{"compound": "RhIr", "space_group": "I41/amd", "method": "r²SCAN", "plasma frequency [eV]": 8.62, "rms Fermi velocity [×10⁵ m/s]": 6.19, "resistivity times mean free path [×10⁻¹⁶ Ω m²]": 4.37, "lowest plasma frequency [eV]": 7.92, "highest plasma frequency [eV]": 8.95, "resistivity times mean free path along best axis [×10⁻¹⁶ Ω m²]": 4.14}
{"compound": "Si2Te", "space_group": "Cmcm", "method": "r²SCAN+rVV10", "plasma frequency [eV]": 1.05, "rms Fermi velocity [×10⁵ m/s]": 3.94, "resistivity times mean free path [×10⁻¹⁶ Ω m²]": 189, "lowest plasma frequency [eV]": 0.67, "highest plasma frequency [eV]": 1.54, "resistivity times mean free path along best axis [×10⁻¹⁶ Ω m²]": 97.8}
{"compound": "hexagonal Laves phase GdOs2", "method": "r²SCAN", "plasma frequency [eV]": 3.88, "rms Fermi velocity [×10⁵ m/s]": 3.44, "resistivity times mean free path [×10⁻¹⁶ Ω m²]": 12.0, "lowest plasma frequency [eV]": 3.61, "highest plasma frequency [eV]": 4.37, "resistivity times mean free path along best axis [×10⁻¹⁶ Ω m²]": 9.44}
{"compound": "BaNi4Ga2", "space_group": "P42/mnm", "method": "r²SCAN", "plasma frequency [eV]": 3.26, "rms Fermi velocity [×10⁵ m/s]": 3.61, "resistivity times mean free path [×10⁻¹⁶ Ω m²]": 18.6, "lowest plasma frequency [eV]": 2.65, "highest plasma frequency [eV]": 4.22, "resistivity times mean free path along best axis [×10⁻¹⁶ Ω m²]": 10.9}
{"compound": "Ni2IrInB", "space_group": "P4/mmm", "method": "r²SCAN", "plasma frequency [eV]": 4.06, "rms Fermi velocity [×10⁵ m/s]": 4.35, "resistivity times mean free path [×10⁻¹⁶ Ω m²]": 14.1, "lowest plasma frequency [eV]": 3.86, "highest plasma frequency [eV]": 4.16, "resistivity times mean free path along best axis [×10⁻¹⁶ Ω m²]": 13.3}
{"compound": "La3Al2Si2", "space_group": "C2/m", "method": "r²SCAN", "plasma frequency [eV]": 2.54, "rms Fermi velocity [×10⁵ m/s]": 3.43, "resistivity times mean free path [×10⁻¹⁶ Ω m²]": 28.9, "lowest plasma frequency [eV]": 2.26, "highest plasma frequency [eV]": 2.96, "resistivity times mean free path along best axis [×10⁻¹⁶ Ω m²]": 23.1}
{"compound": "Sc4Co2Au", "space_group": "R-3m", "method": "r²SCAN", "plasma frequency [eV]": 2.99, "rms Fermi velocity [×10⁵ m/s]": 3.55, "resistivity times mean free path [×10⁻¹⁶ Ω m²]": 20.4, "lowest plasma frequency [eV]": 2.70, "highest plasma frequency [eV]": 3.12, "resistivity times mean free path along best axis [×10⁻¹⁶ Ω m²]": 18.5}
{"compound": "Sr2IrCuIn4", "space_group": "Amm2", "method": "r²SCAN", "plasma frequency [eV]": 3.72, "rms Fermi velocity [×10⁵ m/s]": 5.31, "resistivity times mean free path [×10⁻¹⁶ Ω m²]": 20.4, "lowest plasma frequency [eV]": 3.15, "highest plasma frequency [eV]": 4.20, "resistivity times mean free path along best axis [×10⁻¹⁶ Ω m²]": 16.6}
{"compound": "Ca3Mg3Ga8", "space_group": "Immm", "method": "r²SCAN", "plasma frequency [eV]": 4.15, "rms Fermi velocity [×10⁵ m/s]": 6.86, "resistivity times mean free path [×10⁻¹⁶ Ω m²]": 21.5, "lowest plasma frequency [eV]": 2.93, "highest plasma frequency [eV]": 5.06, "resistivity times mean free path along best axis [×10⁻¹⁶ Ω m²]": 16.1}
{"compound": "V2AuSn", "space_group": "I4/mmm", "method": "r²SCAN", "plasma frequency [eV]": 3.60, "rms Fermi velocity [×10⁵ m/s]": 4.37, "resistivity times mean free path [×10⁻¹⁶ Ω m²]": 18.3, "lowest plasma frequency [eV]": 3.57, "highest plasma frequency [eV]": 3.62, "resistivity times mean free path along best axis [×10⁻¹⁶ Ω m²]": 14.6}
{"compound": "BaAu4Ge12", "space_group": "Im-3", "method": "r²SCAN", "plasma frequency [eV]": 2.43, "rms Fermi velocity [×10⁵ m/s]": 4.28, "resistivity times mean free path [×10⁻¹⁶ Ω m²]": 39.8}
{"compound": "InSn2Bi", "space_group": "Pmmn", "method": "r²SCAN+rVV10", "plasma frequency [eV]": 7.29, "rms Fermi velocity [×10⁵ m/s]": 11.4, "resistivity times mean free path [×10⁻¹⁶ Ω m²]": 11.0, "lowest plasma frequency [eV]": 6.89, "highest plasma frequency [eV]": 7.73, "resistivity times mean free path along best axis [×10⁻¹⁶ Ω m²]": 9.81}
{"compound": "La2YAu2", "space_group": "P4/mbm", "method": "r²SCAN", "plasma frequency [eV]": 2.64, "rms Fermi velocity [×10⁵ m/s]": 2.72, "resistivity times mean free path [×10⁻¹⁶ Ω m²]": 21.0, "lowest plasma frequency [eV]": 2.54, "highest plasma frequency [eV]": 2.82, "resistivity times mean free path along best axis [×10⁻¹⁶ Ω m²]": 17.3}
{"compound": "HfAgAu", "space_group": "P4/mmm", "method": "r²SCAN", "plasma frequency [eV]": 2.80, "rms Fermi velocity [×10⁵ m/s]": 4.25, "resistivity times mean free path [×10⁻¹⁶ Ω m²]": 30.0, "lowest plasma frequency [eV]": 1.48, "highest plasma frequency [eV]": 3.27, "resistivity times mean free path along best axis [×10⁻¹⁶ Ω m²]": 22.4}
{"compound": "ZrTaW4", "space_group": "F-43m", "method": "r²SCAN", "plasma frequency [eV]": 5.01, "rms Fermi velocity [×10⁵ m/s]": 6.39, "resistivity times mean free path [×10⁻¹⁶ Ω m²]": 13.1}
{"compound": "EuMgCdTl", "space_group": "F-43m", "method": "r²SCAN", "plasma frequency [eV]": 4.44, "rms Fermi velocity [×10⁵ m/s]": 7.32, "resistivity times mean free path [×10⁻¹⁶ Ω m²]": 18.5}
{"compound": "Cu2PdSi", "space_group": "I-4m2", "method": "r²SCAN", "plasma frequency [eV]": 7.38, "rms Fermi velocity [×10⁵ m/s]": 8.47, "resistivity times mean free path [×10⁻¹⁶ Ω m²]": 7.76, "lowest plasma frequency [eV]": 7.18, "highest plasma frequency [eV]": 7.76, "resistivity times mean free path along best axis [×10⁻¹⁶ Ω m²]": 7.28}
{"compound": "Sr3Pd2Sb4", "space_group": "C2/m", "method": "r²SCAN+rVV10", "plasma frequency [eV]": 2.82, "rms Fermi velocity [×10⁵ m/s]": 4.32, "resistivity times mean free path [×10⁻¹⁶ Ω m²]": 29.1, "lowest plasma frequency [eV]": 1.99, "highest plasma frequency [eV]": 3.30, "resistivity times mean free path along best axis [×10⁻¹⁶ Ω m²]": 22.0}
{"compound": "Hf6Co2Pt", "space_group": "Immm", "method": "r²SCAN", "plasma frequency [eV]": 1.69, "rms Fermi velocity [×10⁵ m/s]": 1.85, "resistivity times mean free path [×10⁻¹⁶ Ω m²]": 34.9, "lowest plasma frequency [eV]": 1.62, "highest plasma frequency [eV]": 1.77, "resistivity times mean free path along best axis [×10⁻¹⁶ Ω m²]": 31.5}
{"compound": "K3PaPu2Se6", "space_group": "C2/m", "method": "r²SCAN+rVV10", "plasma frequency [eV]": 0.44, "rms Fermi velocity [×10⁵ m/s]": 0.49, "resistivity times mean free path [×10⁻¹⁶ Ω m²]": 140, "lowest plasma frequency [eV]": 0.14, "highest plasma frequency [eV]": 0.62, "resistivity times mean free path along best axis [×10⁻¹⁶ Ω m²]": 78.2}
{"compound": "LaNi2GeAs", "space_group": "P4/nmm", "method": "r²SCAN", "plasma frequency [eV]": 4.36, "rms Fermi velocity [×10⁵ m/s]": 5.08, "resistivity times mean free path [×10⁻¹⁶ Ω m²]": 13.7, "lowest plasma frequency [eV]": 3.62, "highest plasma frequency [eV]": 4.68, "resistivity times mean free path along best axis [×10⁻¹⁶ Ω m²]": 11.6}
{"compound": "CaMg2Zn2Sn2", "space_group": "R-3m", "method": "r²SCAN", "plasma frequency [eV]": 3.45, "rms Fermi velocity [×10⁵ m/s]": 7.74, "resistivity times mean free path [×10⁻¹⁶ Ω m²]": 34.1, "lowest plasma frequency [eV]": 2.56, "highest plasma frequency [eV]": 3.82, "resistivity times mean free path along best axis [×10⁻¹⁶ Ω m²]": 29.0}
{"compound": "Ba2SnTeS5", "space_group": "Cmc21", "method": "r²SCAN+rVV10", "plasma frequency [eV]": 2.94, "rms Fermi velocity [×10⁵ m/s]": 9.18, "resistivity times mean free path [×10⁻¹⁶ Ω m²]": 52.5, "lowest plasma frequency [eV]": 0.18, "highest plasma frequency [eV]": 5.07, "resistivity times mean free path along best axis [×10⁻¹⁶ Ω m²]": 17.7}
{"compound": "Ni5Zn4Ga", "space_group": "P4/mmm", "method": "r²SCAN", "plasma frequency [eV]": 5.96, "rms Fermi velocity [×10⁵ m/s]": 6.38, "resistivity times mean free path [×10⁻¹⁶ Ω m²]": 10.1, "lowest plasma frequency [eV]": 5.09, "highest plasma frequency [eV]": 7.40, "resistivity times mean free path along best axis [×10⁻¹⁶ Ω m²]": 7.55}